Relaxed structures from a DFT study of AlF3 adsorbed on Al-terminated D023-ZrAl3(110)

They can include metastable forms and reference structures, such as a clean host or a free molecule. Learned potentials proposed many of the starting structures, and made any amorphous part.

A slab (Al67F3Zr18), relaxed in rev-vdW-DF2 with the first 48 atoms held:
88
Lattice="12.1265 0 0 -0.2084 12.1247 0 0 0 25" pbc="T T F"
Al 6.063 0 6
Al 0.993 1.01 6
Al 8.05 2.021 6
Al 2.979 3.031 6
Al 10.036 4.042 6
Al 4.966 5.052 6
Al -0.104 6.062 6
Al 6.952 7.073 6
Al 1.882 8.083 6
Al 8.938 9.094 6
Al 3.869 10.104 6
Al 10.925 11.114 6
Al 3.529 0.505 7.417
Zr 10.662 1.439 7.417
Zr 5.437 2.602 7.417
Al 0.444 3.537 7.417
Al 7.502 4.546 7.417
Zr 2.508 5.481 7.417
Zr 9.41 6.644 7.417
Al 4.416 7.579 7.417
Al 11.474 8.588 7.417
Zr 6.481 9.523 7.417
Zr 1.256 10.685 7.417
Al 8.389 11.62 7.417
Al 6.063 0 8.834
Al 0.993 1.01 8.834
Al 8.05 2.021 8.834
Al 2.979 3.031 8.834
Al 10.036 4.042 8.834
Al 4.966 5.052 8.834
Al -0.104 6.062 8.834
Al 6.952 7.073 8.834
Al 1.882 8.083 8.834
Al 8.938 9.094 8.834
Al 3.869 10.104 8.834
Al 10.925 11.114 8.834
Zr 3.451 0.581 10.25
Al 10.584 1.516 10.25
Al 5.515 2.525 10.25
Zr 0.522 3.46 10.25
Zr 7.423 4.623 10.25
Al 2.43 5.558 10.25
Al 9.488 6.567 10.25
Zr 4.495 7.502 10.25
Zr 11.396 8.665 10.25
Al 6.403 9.599 10.25
Al 1.334 10.608 10.25
Zr 8.467 11.543 10.25
Al 8.048 2.022 11.573
Al 10.04 4.04 11.606
Al -0.103 6.058 11.605
Al 1.881 8.085 11.573
Al 3.872 10.106 11.582
Al 5.853 12.122 11.582
Al 1.002 1.031 11.722
Al 2.959 3.022 11.722
Al 4.976 5.064 11.716
Al 6.942 7.055 11.715
Al 8.956 9.104 11.715
Al 10.913 11.104 11.716
Zr 5.43 2.589 13.044
Zr 1.269 10.692 13.044
Zr 10.641 1.442 13.051
Zr 2.506 5.501 13.05
Zr 9.43 6.624 13.058
Zr 6.491 9.513 13.059
Al 3.454 0.578 13.436
Al 0.443 3.538 13.425
Al 7.441 4.58 13.353
Al 4.491 7.513 13.413
Al 11.44 8.647 13.354
Al 8.455 11.547 13.413
Al 8.02 1.971 14.215
Al 1.931 8.113 14.215
Al 3.88 10.112 14.234
Al 5.846 12.113 14.234
Al 9.952 3.954 14.348
Al -0.017 6.146 14.346
Al 0.983 1.047 14.539
Al 2.942 3.041 14.539
Al 4.984 5.054 14.538
Al 6.956 7.064 14.543
Al 8.947 9.09 14.543
Al 10.923 11.096 14.538
Al 9.774 6.293 15.899
F 9.754 4.47 16.147
F 11.596 6.336 16.146
F 9.099 6.968 17.273

A slab (Al67F3Zr18), relaxed in rev-vdW-DF2 with the first 48 atoms held:
88
Lattice="12.1265 0 0 -0.2084 12.1247 0 0 0 25" pbc="T T F"
Al 6.063 0 6
Al 0.993 1.01 6
Al 8.05 2.021 6
Al 2.979 3.031 6
Al 10.036 4.042 6
Al 4.966 5.052 6
Al -0.104 6.062 6
Al 6.952 7.073 6
Al 1.882 8.083 6
Al 8.938 9.094 6
Al 3.869 10.104 6
Al 10.925 11.114 6
Al 3.529 0.505 7.417
Zr 10.662 1.439 7.417
Zr 5.437 2.602 7.417
Al 0.444 3.537 7.417
Al 7.502 4.546 7.417
Zr 2.508 5.481 7.417
Zr 9.41 6.644 7.417
Al 4.416 7.579 7.417
Al 11.474 8.588 7.417
Zr 6.481 9.523 7.417
Zr 1.256 10.685 7.417
Al 8.389 11.62 7.417
Al 6.063 0 8.834
Al 0.993 1.01 8.834
Al 8.05 2.021 8.834
Al 2.979 3.031 8.834
Al 10.036 4.042 8.834
Al 4.966 5.052 8.834
Al -0.104 6.062 8.834
Al 6.952 7.073 8.834
Al 1.882 8.083 8.834
Al 8.938 9.094 8.834
Al 3.869 10.104 8.834
Al 10.925 11.114 8.834
Zr 3.451 0.581 10.25
Al 10.584 1.516 10.25
Al 5.515 2.525 10.25
Zr 0.522 3.46 10.25
Zr 7.423 4.623 10.25
Al 2.43 5.558 10.25
Al 9.488 6.567 10.25
Zr 4.495 7.502 10.25
Zr 11.396 8.665 10.25
Al 6.403 9.599 10.25
Al 1.334 10.608 10.25
Zr 8.467 11.543 10.25
Al 6.061 0.003 11.585
Al 8.054 2.025 11.585
Al 10.036 4.037 11.583
Al -0.1 6.062 11.575
Al 1.886 8.087 11.623
Al 3.873 10.099 11.562
Al 1.002 1.027 11.707
Al 2.969 3.027 11.715
Al 4.974 5.073 11.725
Al 6.931 7.055 11.722
Al 8.94 9.095 11.7
Al 10.913 11.097 11.718
Zr 5.454 2.605 13.042
Zr 9.411 6.622 13.037
Zr 6.468 9.534 13.049
Zr 1.284 10.688 13.044
Zr 10.666 1.427 13.072
Zr 2.488 5.497 13.059
Al 11.417 8.644 13.337
Al 3.479 0.598 13.364
Al 0.5 3.48 13.401
Al 7.434 4.61 13.421
Al 4.437 7.548 13.443
Al 8.47 11.535 13.482
Al 6.069 0.012 14.235
Al 8.052 2.016 14.238
Al 10.029 4.025 14.235
Al 12.001 6.033 14.218
Al 3.885 10.157 14.195
Al 1.826 8.041 14.382
Al 1.002 1.034 14.502
Al 2.975 3.031 14.527
Al 4.967 5.075 14.544
Al 6.929 7.061 14.538
Al 8.935 9.055 14.491
Al 10.942 11.1 14.646
Al 1.242 10.4 15.9
F 1.485 8.601 16.167
F 11.601 10.611 16.366
F 2.108 11.123 17.136

A slab (Al67F3Zr18), relaxed in rev-vdW-DF2 with the first 48 atoms held:
88
Lattice="12.1265 0 0 -0.2084 12.1247 0 0 0 25" pbc="T T F"
Al 6.063 0 6
Al 0.993 1.01 6
Al 8.05 2.021 6
Al 2.979 3.031 6
Al 10.036 4.042 6
Al 4.966 5.052 6
Al -0.104 6.062 6
Al 6.952 7.073 6
Al 1.882 8.083 6
Al 8.938 9.094 6
Al 3.869 10.104 6
Al 10.925 11.114 6
Al 3.529 0.505 7.417
Zr 10.662 1.439 7.417
Zr 5.437 2.602 7.417
Al 0.444 3.537 7.417
Al 7.502 4.546 7.417
Zr 2.508 5.481 7.417
Zr 9.41 6.644 7.417
Al 4.416 7.579 7.417
Al 11.474 8.588 7.417
Zr 6.481 9.523 7.417
Zr 1.256 10.685 7.417
Al 8.389 11.62 7.417
Al 6.063 0 8.834
Al 0.993 1.01 8.834
Al 8.05 2.021 8.834
Al 2.979 3.031 8.834
Al 10.036 4.042 8.834
Al 4.966 5.052 8.834
Al -0.104 6.062 8.834
Al 6.952 7.073 8.834
Al 1.882 8.083 8.834
Al 8.938 9.094 8.834
Al 3.869 10.104 8.834
Al 10.925 11.114 8.834
Zr 3.451 0.581 10.25
Al 10.584 1.516 10.25
Al 5.515 2.525 10.25
Zr 0.522 3.46 10.25
Zr 7.423 4.623 10.25
Al 2.43 5.558 10.25
Al 9.488 6.567 10.25
Zr 4.495 7.502 10.25
Zr 11.396 8.665 10.25
Al 6.403 9.599 10.25
Al 1.334 10.608 10.25
Zr 8.467 11.543 10.25
Al 8.051 2.017 11.606
Al 10.035 4.043 11.574
Al -0.101 6.065 11.582
Al 1.88 8.08 11.582
Al 3.867 10.104 11.574
Al 5.859 12.123 11.606
Al 1.004 1.022 11.716
Al 2.97 3.014 11.716
Al 4.984 5.062 11.716
Al 6.94 7.061 11.716
Al 8.948 9.114 11.722
Al 10.905 11.104 11.722
Zr 9.423 6.65 13.044
Zr 1.25 10.672 13.044
Zr 10.66 1.459 13.051
Zr 5.457 2.581 13.059
Zr 2.518 5.471 13.058
Zr 6.461 9.524 13.05
Al 3.47 0.537 13.352
Al 0.519 3.471 13.414
Al 7.467 4.605 13.353
Al 4.483 7.504 13.413
Al 11.399 8.661 13.435
Al 8.389 11.62 13.422
Al 10.085 4.071 14.215
Al -0.093 6.071 14.234
Al 1.874 8.072 14.234
Al 3.84 10.054 14.215
Al 8.137 2.104 14.348
Al 5.774 12.036 14.349
Al 1.012 1.011 14.539
Al 2.985 3.022 14.544
Al 4.975 5.047 14.544
Al 6.951 7.054 14.539
Al 8.928 9.13 14.54
Al 10.889 11.124 14.539
Al 5.799 2.244 15.904
F 7.623 2.292 16.148
F 5.789 0.42 16.15
F 5.119 2.913 17.279

A slab (Al67F3Zr18), relaxed in rev-vdW-DF2 with the first 48 atoms held:
88
Lattice="12.1265 0 0 -0.2084 12.1247 0 0 0 25" pbc="T T F"
Al 6.063 0 6
Al 0.993 1.01 6
Al 8.05 2.021 6
Al 2.979 3.031 6
Al 10.036 4.042 6
Al 4.966 5.052 6
Al -0.104 6.062 6
Al 6.952 7.073 6
Al 1.882 8.083 6
Al 8.938 9.094 6
Al 3.869 10.104 6
Al 10.925 11.114 6
Al 3.529 0.505 7.417
Zr 10.662 1.439 7.417
Zr 5.437 2.602 7.417
Al 0.444 3.537 7.417
Al 7.502 4.546 7.417
Zr 2.508 5.481 7.417
Zr 9.41 6.644 7.417
Al 4.416 7.579 7.417
Al 11.474 8.588 7.417
Zr 6.481 9.523 7.417
Zr 1.256 10.685 7.417
Al 8.389 11.62 7.417
Al 6.063 0 8.834
Al 0.993 1.01 8.834
Al 8.05 2.021 8.834
Al 2.979 3.031 8.834
Al 10.036 4.042 8.834
Al 4.966 5.052 8.834
Al -0.104 6.062 8.834
Al 6.952 7.073 8.834
Al 1.882 8.083 8.834
Al 8.938 9.094 8.834
Al 3.869 10.104 8.834
Al 10.925 11.114 8.834
Zr 3.451 0.581 10.25
Al 10.584 1.516 10.25
Al 5.515 2.525 10.25
Zr 0.522 3.46 10.25
Zr 7.423 4.623 10.25
Al 2.43 5.558 10.25
Al 9.488 6.567 10.25
Zr 4.495 7.502 10.25
Zr 11.396 8.665 10.25
Al 6.403 9.599 10.25
Al 1.334 10.608 10.25
Zr 8.467 11.543 10.25
Al 6.067 0.001 11.587
Al 8.052 2.025 11.575
Al 10.032 4.039 11.575
Al -0.105 6.058 11.587
Al 1.883 8.087 11.586
Al 3.865 10.103 11.586
Al 1.006 1.024 11.713
Al 2.982 3.031 11.698
Al 4.986 5.07 11.722
Al 6.935 7.052 11.722
Al 8.939 9.091 11.697
Al 10.912 11.102 11.712
Zr 5.462 2.592 13.045
Zr 2.506 5.505 13.038
Zr 9.421 6.619 13.045
Zr 6.458 9.525 13.038
Zr 10.662 1.44 13.078
Zr 1.249 10.693 13.069
Al 3.475 0.573 13.441
Al 0.54 3.466 13.372
Al 7.455 4.593 13.431
Al 4.478 7.518 13.412
Al 11.405 8.641 13.44
Al 8.462 11.525 13.372
Al 8.048 1.99 14.221
Al 10.067 4.044 14.222
Al -0.095 6.057 14.237
Al 1.88 8.095 14.241
Al 3.857 10.106 14.24
Al 5.86 12.116 14.237
Al 3.011 3.063 14.481
Al 4.985 5.068 14.54
Al 6.937 7.054 14.539
Al 8.907 9.061 14.48
Al 1.056 1.017 14.607
Al 10.92 11.052 14.606
Al 10.799 1.305 15.968
F 0.472 1.38 16.365
F 10.549 11.63 16.364
F 9.984 2.103 17.189

A slab (Al67F3Zr18), relaxed in rev-vdW-DF2 with the first 48 atoms held:
88
Lattice="12.1265 0 0 -0.2084 12.1247 0 0 0 25" pbc="T T F"
Al 6.063 0 6
Al 0.993 1.01 6
Al 8.05 2.021 6
Al 2.979 3.031 6
Al 10.036 4.042 6
Al 4.966 5.052 6
Al -0.104 6.062 6
Al 6.952 7.073 6
Al 1.882 8.083 6
Al 8.938 9.094 6
Al 3.869 10.104 6
Al 10.925 11.114 6
Al 3.529 0.505 7.417
Zr 10.662 1.439 7.417
Zr 5.437 2.602 7.417
Al 0.444 3.537 7.417
Al 7.502 4.546 7.417
Zr 2.508 5.481 7.417
Zr 9.41 6.644 7.417
Al 4.416 7.579 7.417
Al 11.474 8.588 7.417
Zr 6.481 9.523 7.417
Zr 1.256 10.685 7.417
Al 8.389 11.62 7.417
Al 6.063 0 8.834
Al 0.993 1.01 8.834
Al 8.05 2.021 8.834
Al 2.979 3.031 8.834
Al 10.036 4.042 8.834
Al 4.966 5.052 8.834
Al -0.104 6.062 8.834
Al 6.952 7.073 8.834
Al 1.882 8.083 8.834
Al 8.938 9.094 8.834
Al 3.869 10.104 8.834
Al 10.925 11.114 8.834
Zr 3.451 0.581 10.25
Al 10.584 1.516 10.25
Al 5.515 2.525 10.25
Zr 0.522 3.46 10.25
Zr 7.423 4.623 10.25
Al 2.43 5.558 10.25
Al 9.488 6.567 10.25
Zr 4.495 7.502 10.25
Zr 11.396 8.665 10.25
Al 6.403 9.599 10.25
Al 1.334 10.608 10.25
Zr 8.467 11.543 10.25
Al 8.048 2.016 11.587
Al 10.036 4.045 11.586
Al 12.018 6.061 11.586
Al 1.886 8.083 11.587
Al 3.87 10.107 11.575
Al 5.85 12.122 11.575
Al 1.014 1.028 11.722
Al 2.962 3.01 11.722
Al 4.966 5.049 11.698
Al 6.939 7.061 11.712
Al 8.95 9.107 11.712
Al 10.928 11.114 11.698
Zr 10.66 1.463 13.038
Zr 5.448 2.577 13.045
Zr 2.485 5.483 13.038
Zr 1.282 10.675 13.045
Zr 9.402 6.652 13.069
Zr 6.48 9.524 13.078
Al 3.483 0.55 13.431
Al 0.505 3.477 13.412
Al 7.432 4.599 13.439
Al 4.489 7.484 13.372
Al 11.42 8.657 13.44
Al 8.485 11.55 13.372
Al 6.095 0.003 14.223
Al 8.059 2.016 14.237
Al 10.034 4.054 14.24
Al 12.011 6.065 14.24
Al 1.888 8.075 14.237
Al 3.867 10.073 14.223
Al 1.013 1.026 14.539
Al 2.964 3.012 14.539
Al 4.935 5.019 14.48
Al 10.957 11.146 14.481
Al 6.946 7.011 14.605
Al 9 9.102 14.605
Al 6.614 9.388 15.968
F 6.573 7.589 16.365
F 8.412 9.465 16.365
F 5.799 10.184 17.191
